Calculated properties

We ran DFT (r2SCAN) on Bi4Mg4CaBa (Cmmm, orthorhombic) (remark: doubtful: the cell and its end members may not have kept one structure) and found that its mixing enthalpy with respect to I4/mmm BaMg2Bi2 and I4/mmm CaMg2Bi2 is 4.991 meV atom⁻¹.